First-principles data

Formula	Space group	Method	Remark	E_form [eV/atom]	measured
CSi2O6	C2, #5	PBEsol	-	-2.23	-
2H-silicon carbide	-	PBE	doubtful: it includes the strain energy of another functional's geometry	-0.27	SiC (cubic, beta, F-43m): formation enthalpy = -65.3 kJ/mol (298.15 K)
LiMn2Ge3	I41/amd, #141	PBE	-	-0.03	-
Hf2SiC3	Cm, #8	PBEsol	-	0.24	-